DFT results

compound  case  theory  remark  internal electric field along the film normal (positive along the polarization) [MV/cm]
zero-bias MIM junction of FE Hf₀.₅Zr₀.₅O₂(001) (Pca2_1) with Nb(110) on both sides  8 cation planes thick, ordered alloy, bcc Nb strained to fit the film, abrupt single-domain model, polarization counted from cubic fluorite  LDA on r2SCAN+rVV10 geometries  not checked against measurements  -0.1
zero-bias MIM junction of FE Hf₀.₅Zr₀.₅O₂(001) (Pca2_1) with Rh(110) on both sides  8 cation planes thick, ordered alloy, fcc Rh strained to fit the film, abrupt single-domain model, polarization counted from cubic fluorite  RPBE on r2SCAN+rVV10 geometries  not checked against measurements  2.3